Q: What does rev-vdW-DF2 give for the reaction MoH2* → MoH* + H* on Mo(321) (remark: this method puts whole depositions too far uphill)?
A: The Δ_rE for separately adsorbed species is -0.12 eV.

Task: estimate the ωB97M(2)//PBE0-D3(BJ) result for the gas-phase reaction Ti(OMe)4 → Ti(OMe)3 + OMe (remark: not checked against measurements).
Answer: ΔH_diss(298 K) of the bond 390.0 kJ mol⁻¹

Q: What does LAK on r2SCAN geometries give for an In atom (bonded to 6 O; 3.71 Å from the defect) at interstitial H (charge -1; as H on metal; nearest metals Zn at 1.7 Å, In at 1.8 Å, Zn at 2.8 Å, In at 2.8 Å and Ga at 2.9 Å) in amorphous InGaZnO4 (remark: such values missed their lab check, which had only other elements; a learned potential made the glass; usually not the lowest form at this charge)?
A: The QCC C_Q for In-115 is -319 MHz.

Task: estimate the LAK ΔSCF on r2SCAN geometries result for an O atom (neighbours In at 2.13 Å (which has 6 O), In at 2.16 Å (4 O), In at 2.20 Å (5 O), In at 2.57 Å (6 O); 2.88 Å from the defect) at an O vacancy holding one H (charge -1; as H on metal; the missing O was bonded to 3 In; nearest metals In at 2.0 Å, In at 2.0 Å, In at 2.2 Å, In at 3.3 Å and In at 3.8 Å) in amorphous ternary oxide containing indium and zinc in a mole ratio of 2 to 1 (remark: not checked against measurements; a learned potential made the glass; the structure isn't a minimum in HSE06; it may ionize in a larger cell; metals trap two of the electrons, and in HSE06 such forms are almost never as stable as charge +1; includes a lasting rearrangement of the glass; without the cell's charged background, about 0.2 eV higher per unit of positive charge).
Answer: O 1s BE shift vs. mean O BE of the defect-free film 0.00 eV

Q: What does CCSD(T)//ωB97X-D3(BJ) give for the gas-phase dissociative ionization e⁻ + GeEt3 → GeEt2⁺ + C2H5 + 2 e⁻ (remark: not checked against measurements)?
A: The thermochemical threshold E_th(0 K) is 9.66 eV.

Task: estimate the PBEsol result for Si (Fd-3m) (under uniaxial tension along [221], all other stress components relaxed) (remark: not checked against measurements).
Answer: engineering strain corresponding to the ideal tensile strength 20 %

Task: estimate the rev-vdW-DF2 result for cyclo[C(CH2CH2)CHCHCHCH]* → cyclo[C(CHCH2)CHCHCHCH]* + H* on Ru(10-11) (remark: not checked against measurements).
Answer: Δ_rE for separately adsorbed species -0.75 eV

Q: What does rev-vdW-DF2//PBE0-D3(BJ) give for the gas-phase reaction MoO2I → MoO2 + I (remark: not checked against measurements)?
A: The heat of reaction, ΔH, at 298 K is 317.5 kJ mol⁻¹.